Simulation summary

r²SCAN ΔSCF on r²SCAN+rVV10 geometries predicts that a surface N atom (bonded to 2 H and Si, and to In of the adsorbate; donating 2 H bonds to N; 0.1 Å above the adsorbate-free surface's top heavy atom) beside intact adsorbed InMe3 on β-Si₃N₄(101̄0) surface with 4.5 NH₂ and 4.5 NH groups per nm² (coverage = 0.76/nm2) (remark: its lab check passed, but had no case like this) has a core-level N 1s binding energy (from the vacuum level of the adsorbate-free surface, calibrated to one measured line) of 402.42 eV, a core-level N 1s binding-energy shift (relative to the substrate's own line) of 1.08 eV, an initial-state part of the N 1s shift (relative to the substrate's own line) of 0.60 eV and a final-state (screening) part of the N 1s shift (relative to the substrate's own line) of 0.48 eV.
r²SCAN ΔSCF on r²SCAN+rVV10 geometries predicts that an N atom (bonded to N and C, and to Hf of the surface) of intact adsorbed benzotriazole on clean m-HfO₂(1̄11) (coverage = 0.76/nm2) (remark: its lab check passed, but had no case like this; at best metastable, as a reacted form is lower; less sure, as electrons probably drifted into a level that the hole pulls down) has a core-level N 1s binding energy (from the vacuum level of the adsorbate-free surface, calibrated to one measured line) of 406.09 eV.